DFT results

Q: What does mBEEF give for YB2C (Pmma)?
A: The density of states within about 0.2 eV of the Fermi energy is 0.237 states/eV per atom.

Task: estimate the PBEsol result for ZnCaSr4 (P4/mmm, no. 123) (-3.6% biaxial strain in the (001) plane).
Answer: mean atomic volume 39.9 Å³ per atom

Q: What does PBEsol give for In3Pt2Co (P-3m1, no. 164)?
A: The softest optical mode frequency at q = 0 (negative if unstable) is 38.69 cm⁻¹.

Task: estimate the PBEsol result for CaCoIn (Pnma) (at 1.5 GPa).
Answer: density of states within about 0.4 eV of the Fermi energy 0.966 states/eV per atom

Task: estimate the PBEsol result for Ni2In-type MnFeGe (P63/mmc).
Answer: density of states within about 0.2 eV of the Fermi energy 0.778 states/eV per atom, DOS spin polarization near E_F -1.45 % and maximum atom-resolved spin moment 2.259 μ_B

Q: What does GAM give for Ni2Mg2Si3 (C2/m, no. 12)?
A: The density of states within about 0.2 eV of the Fermi energy is 0.282 states/eV per atom.

Q: What does HSE06 give for CdSr2O3 (I4/mmm, no. 139)?
A: The enthalpy of formation is -2.20 eV atom⁻¹.

Q: What does PET-OMAD-S (machine-learned potential) give for Sc6TeSe (Amm2, no. 38) (+3% biaxial strain in the (001) plane)?
A: The mean atomic volume is 22.5 Å³ per atom.